Simulation summary

Compound; Case; Method; Remark; Interfacial O–Ti contact density (O in the film, Ti in the electrode) [per nm²]; Shortest O(film)–Ti(electrode) distance [angstrom]; Mean contact distance between the film's oxygen and the electrode's titanium atoms [angstrom]; Interfacial Hf–Ti contact density (Hf in the film, Ti in the electrode) [per nm²]; Shortest Hf(film)–Ti(electrode) distance [angstrom]; Mean contact distance between the film's hafnium and the electrode's titanium atoms [angstrom]
shorted capacitor of polar (Pca21) Hf0.5Zr0.5O2 (001) on Ti-ended TiN(111) and under Nb-ended NbN(111); 8 cation planes thick, ordered alloy, rock-salt TiN and rock-salt NbN strained to fit the film, abrupt single-domain model, polarization counted from cubic fluorite, polarized away from the top interface, at the interface that the polarization points toward; r²SCAN+rVV10; "not checked against measurements; an electrode reconstructed; the film became distorted at an interface; the film reconstructed here"; 22.7; 2.09; 2.18; 12.6; 2.87; 3.27